Simulation summary

| Crystal | Case | Theory | Remark | Result |
|---|---|---|---|---|
| hydroxylated m-ZrO2(-111) surface (4.5 bridging OH/nm²) | MoCl5 adsorbed on a full inhibitor layer of ethanol (bound by EtOH + OH* → C2H5O* + H2O; 4.5 per nm²), less one molecule per cell,, 1.33 nm² cell, gas at 10 Pa | transition-state theory on HSE06-D3(BJ)//r2SCAN+rVV10 | not checked against measurements; with estimated vibrations | log10 of the fractional coverage of physisorbed or chemisorbed intact molecules in equilibrium with the gas at 400 °C, not counting reactions -0.1 |
| a-Si3N4 surface bearing 4.3 NH2 groups and 4.3 NH groups per nm² | bis(ethylcyclopentadienyl)ruthenium adsorbed on a full inhibitor layer of pinacolborane (bound by HBpin + H* → BC6H12O2* + H2; 1.7 per nm²), less one molecule per cell,, 1.16 nm² cell, gas at 10 Pa | transition-state theory on rev-vdW-DF2//r2SCAN+rVV10 | not checked against measurements; one patch of a glass that a learned potential made; the slab has a lower form; with estimated vibrations | log10 of the fractional coverage of physisorbed or chemisorbed intact molecules in equilibrium with the gas at 250 °C, not counting reactions -5.1 |
| amorphous SiO2 surface with an OH density of 4.1 nm⁻² | tricarbonyl(trimethylenemethane)ruthenium adsorbed on a full inhibitor layer of octylphosphonic acid (bound by OctPO3H2 + OH* → PC8H18O3* + H2O; 4.1 per nm²), less one molecule per cell,, 1.45 nm² cell, gas at 10 Pa | transition-state theory on rev-vdW-DF2//r2SCAN+rVV10 | not checked against measurements; one patch of a glass that a learned potential made; the reference layer relaxed to a lower form; the slab has a lower form; with estimated vibrations | log10 of the fractional coverage of physisorbed or chemisorbed intact molecules in equilibrium with the gas at 250 °C, not counting reactions -9.5 |
| Ru(0001) with a (2×2) overlayer of 0.25 ML O in hcp hollow sites | MoCl5 adsorbed on a full inhibitor layer of (dimethylamino)trimethylsilane (bound by SiMe3(NMe2) → SiC3H9* + C2H6N*; 1.1 per nm²), less one molecule per cell,, 1.76 nm² cell, gas at 10 Pa | transition-state theory on rev-vdW-DF2//r2SCAN+rVV10 | not checked against measurements; with estimated vibrations | log10 of the fractional coverage of physisorbed or chemisorbed intact molecules in equilibrium with the gas at 400 °C, not counting reactions 0.0 |
| bare Cu(111) slab | tris(tert-butoxy)(hydroxy)silane adsorbed on a full inhibitor layer of butanethiol (bound by BuSH → C4H9S* + ½ H2; 6.1 per nm²), less one molecule per cell,, 1.48 nm² cell, gas at 10 Pa | transition-state theory on r2SCAN+rVV10 | not checked against measurements; with estimated vibrations | log10 of the fractional coverage of physisorbed or chemisorbed intact molecules in equilibrium with the gas at 250 °C, not counting reactions -10.6 |
| bare (100) face of TiN | bis(acetylacetonato)dioxomolybdenum adsorbed on a full inhibitor layer of aniline (bound by aniline → C6H6N* + ½ H2; 4.5 per nm²), less one molecule per cell,, 1.78 nm² cell, gas at 10 Pa | transition-state theory on rev-vdW-DF2//r2SCAN+rVV10 | not checked against measurements; it binds more strongly between the inhibitors; its electronic state is in doubt; rates may be too high at low temperature; with estimated vibrations | log10 of the fractional coverage of physisorbed or chemisorbed intact molecules in equilibrium with the gas at 250 °C, not counting reactions -8.2 |
| bare Pt(111) slab | H2 adsorbed on a full inhibitor layer of pyridine (bound by pyridine → C5H4N* + ½ H2; 4.2 per nm²), 1.67 nm² cell, gas at 10 Pa | transition-state theory on rev-vdW-DF2//r2SCAN+rVV10 | r2SCAN+rVV10 missed its lab check on layers' densities and losses | log10 of the fractional coverage of physisorbed or chemisorbed intact molecules in equilibrium with the gas at 250 °C, not counting reactions -7.8 |
| bare W(110) slab | MoO2Br2 adsorbed on a full inhibitor layer of butanethiol (bound by BuSH → C4H9S* + ½ H2; 6.1 per nm²), less one molecule per cell,, 1.48 nm² cell, gas at 10 Pa | transition-state theory on optB88-vdW//r2SCAN+rVV10 | not checked against measurements; it binds more strongly between the inhibitors; the adsorbed precursor is ionized, so this holds only at about one per cell; the reference layer relaxed to a lower form; with estimated vibrations | log10 of the fractional coverage of physisorbed or chemisorbed intact molecules in equilibrium with the gas at 400 °C, not counting reactions -5.6 |